Simulation summary

* H-terminated Si(001)-(2×1) with nonrebonded SB steps, reaction SiHCl3(g) + H* → SiHCl2* + HCl(g) (exchange with a surface group; the two bonds swap partners) at a surface Si atom at a step's edge, A = 4.73 nm² per surface cell: transition-state theory on RPBE//r²SCAN+rVV10 (remark: not checked against measurements) common logarithm of the barrier-crossing frequency per free site, in s⁻¹, from the gas at 1 Torr and 400 °C -21.1, common logarithm of the barrier-crossing frequency per free site, in s⁻¹, from the gas at 1 Torr and 600 °C -15.8, common logarithm of the barrier-crossing frequency per free site, in s⁻¹, from the gas at 1 Torr and 800 °C -12.4, common logarithm of the barrier-crossing frequency per free site, in s⁻¹, from the gas at 1 Torr and 1000 °C -10.0